Calculated properties

1. CdZn3SeTe3 (Amm2): DFT (PBEsol) cell volume per atom 28.0 A^3/atom
2. ScIn2AlN4 (P2/m, No. 10): PET-OMAD-S (machine-learned potential) cell volume per atom 11.2 A^3/atom
3. Al4NP2As (Pmm2, No. 25), -0.5% uniaxial strain along [001]: PET-MAD-S 1.6 (machine-learned potential) cell volume per atom 17.9 A^3/atom
4. La2YInN (P4/mmm): HSEsol calculated E_gap 0.00 eV
5. Na2Mg2SbAs (P4mm, No. 99), 1 + 1 superlattice: BEEF-vdW cell volume per atom 25.7 A^3/atom
6. Ba4Sn2SeS7 (P1, No. 1): HISS calculated E_gap 3.76 eV
7. CdHgZn2S4 (P-42m, No. 111), +3.6% shear strain between [110] and [001]: DFT (PBEsol) (remark: without LO-TO splitting) top zone-centre optical mode 303 cm⁻¹
8. Li2ClBr (P-4m2): r²SCAN+D3(BJ) cell volume per atom 22.0 A^3/atom